According to DFT-r2SCAN, an O atom (bonded to 3 In and 1 Zn; 3.28 Å from the defect) at an O vacancy holding two H (charge +2; as one H on metal and a hydroxyl; the missing O was bonded to 1 Ga and 3 Zn; nearest metals Zn at 1.8 Å, Zn at 1.9 Å, Zn at 2.7 Å, Ga at 3.1 Å and In at 3.4 Å) in amorphous-phase InGaZnO4 (remark: not checked against measurements; a learned potential made the glass; without the cell's charged background, about 0.2 eV higher per unit of positive charge; with the core hole its sign may differ) has an initial-state oxygen 1s core-electron binding energy minus its mean value in the film without defects of 0.15 eV and an initial-state chemical shift of the O 1s XPS binding energy from the same atom's defect-free value of 0.12 eV.

According to ωB97M-V//r2SCAN+rVV10, the reaction GeH4(g) + H* → GeH3* + H2(g) (exchange with a surface group; the molecule's Ge atom gives one of its own H atoms to the leaving group, and takes the surface's) at a surface Ge atom next to Ge on H-terminated Si(001)-(2×1) (2.36 nm² cell) (remark: not checked against measurements; a lower path may exist) has an Ea (relative to the adsorbed state) of 2.26 eV, an ETS − E(separated reactants) of 2.00 eV, a barrier for the back reaction of the adsorbed products of 2.43 eV and a ΔE‡_overall, largest rise from any state to a subsequent one, desorption step included of 2.26 eV.

At the rev-vdW-DF2//r2SCAN+rVV10 level, the reaction O-H* + RuCp2 → O-Ru(C5H5)* + CpH (RuCp2 = bis(cyclopentadienyl)ruthenium) on methylated amorphous SiO2 with 2.8 Si-CH3/nm² and 1.4 OH/nm² (model of SiOCH) (1.45 nm² cell) (remark: not checked against measurements; one patch of a glass that a learned potential made; the slab may have a lower form) shows an energy change of reaction from isolated reactants to adsorbed products of 0.48 eV, a reaction energy including product desorption, relative to the separated reactants of 1.98 eV and a ΔE_des (gaseous product) of 1.50 eV.

According to r2SCAN on r2SCAN+rVV10 geometries, Te-site-doped 2H-MoTe2 (P63/mmc) with an atomic ratio As/(Te + As) of 2.08% (5.4×10²⁰ cm⁻³) (bulk layered crystal, periodic array of neutral dopants, at the undoped r2SCAN+rVV10 lattice, no spin-orbit coupling) (remark: the same calculation in HSE06 missed its lab check) has a computed band-gap change ΔEg for jellium hole doping of the pure host to the same carrier concentration of 0.005 eV.

According to RPBE//rev-vdW-DF2, ScCpCl adsorbed on Al/Sc-terminated Al3Sc(111) (remark: the same calculation in rev-vdW-DF2 missed its lab check) has a formation energy relative to Sc(s), CH4(g), HCl(g) and H2(g) of 2.58 eV.

According to DFT-r2SCAN, an In atom (neighbours O at 2.02, 2.16, 2.19, 2.21 and 2.25 Å; nearest metal Ga at 2.96 Å; 2.54 Å from the defect) at an O vacancy (charge +2; the missing O was bonded to 3 In and 1 Ga; nearest metals In at 2.1 Å, In at 2.5 Å, In at 2.5 Å, Ga at 2.8 Å and Ga at 3.7 Å) in amorphous phase of In-Ga-Zn-O with 3:2:1 cation stoichiometry (remark: not checked against measurements; a learned potential made the glass; without the cell's charged background, about 0.2 eV higher per unit of positive charge; with the core hole its sign may differ) has an initial-state indium 1s core-electron binding energy minus its mean value in the film without defects of 0.21 eV and an initial-state chemical shift of the In 1s XPS binding energy from the same atom's defect-free value of 0.19 eV.

According to DFT-r2SCAN, near-interface oxygen vacancy in a-SiO2/a-InGaZnO4, structural model 2 (5.4 Å into the amorphous SiO2 from interface 1, total charge 0, reaction: Si-Si + H2S → Si-SH + H-Si) (remark: one path at one site in one model; an end point may not be fully relaxed; more than one step, with one saddle converged; not checked against measurements) has a reverse energy barrier of 1.68 eV.

According to DFT-HSE06, tungsten atom replacing tellurium in a free-standing 2H-WTe2 monolayer has a stable defect charge q (EF = midgap) of 0.00 e, a most positive stable charge state of 1 e and a minimum stable defect charge q_min of -1 e.

At the HSE06 on r2SCAN geometries level, an In atom (bonded to 5 O; to 6 O without the defect; 2.26 Å from the defect) at an O vacancy (charge 0; the missing O was bonded to 2 In and 2 Ga; nearest metals Ga at 1.5 Å, Ga at 1.7 Å, In at 2.3 Å, In at 2.4 Å and Ga at 3.4 Å) in amorphous phase of In-Ga-Zn-O with 4:1:1 cation stoichiometry (remark: such values missed their lab check, which had only other elements; a learned potential made the glass; the structure isn't a minimum in HSE06) shows a C_Q(¹¹⁵In) of 126 MHz.

According to scalar-relativistic r2SCAN, the phosphorus–copper neutral-atom pair in isolation (lowest electronic state found, classical scattering by the repulsive part of the potential, by centre-of-mass energy) (remark: not checked against measurements) has a transport cross-section σtr at E = 100 eV of 2.89 Å², a transport cross-section σtr at E = 300 eV of 1.76 Å², a transport cross-section σtr at E = 1000 eV of 0.910 Å² and a transport cross-section σtr at E = 3000 eV of 0.426 Å².

At the HSE06 on r2SCAN geometries level, an O atom (bonded to 2 In and 2 Ga; 3.79 Å from the defect) at interstitial H (charge -1; as a hydroxyl; nearest metals In at 2.6 Å, In at 2.7 Å, Ga at 2.9 Å, Ga at 3.0 Å and Ga at 3.2 Å) in amorphous InGaO_x (In/Ga = 1/2) (remark: such values missed their lab check; a learned potential made the glass; metals trap two of the electrons, and in HSE06 such forms are almost never as stable as charge +1; includes a lasting rearrangement of the glass) shows a C_Q(¹⁷O) of 2.00 MHz.

According to transition-state theory on rev-vdW-DF2//r2SCAN+rVV10, the reaction SiMe3(NHSiMe3) → SiMe3* + NHSiMe3* (SiMe3(NHSiMe3) = hexamethyldisilazane) on bare Ru(0001) surface (1.01 nm² cell, gas at 10 Pa) (remark: this method missed its lab check on sticking probabilities; from a constrained structure, not a true saddle; with estimated vibrations) has a log10 of the first-order rate constant for reaction of the adsorbed species, in s⁻¹, at 250 °C of 7.9.